DFT results

When the Mg_i defect in zircon (ZrSiO4) is calculated with r2SCAN (remark: this charge state isn't settled), the nearest-neighbor Mg-O distance (charge state -1) is 1.87 Å.
We ran HSE06 on Mg on Si's site in HfSiO4 (space group I41/amd) and found that its nearest-neighbor Mg-O distance (charge state +2) is 1.85 Å, its Δr(Mg) from the lattice site, q = +2 is 1.67 Å, its nearest-neighbor Mg-O distance (charge state +1) is 1.82 Å, its Δr(Mg) from the lattice site, q = +1 is 1.55 Å, its nearest-neighbor Mg-O distance (charge state -2) is 1.84 Å and its Δr(Mg) from the lattice site, q = -2 is 0.00 Å.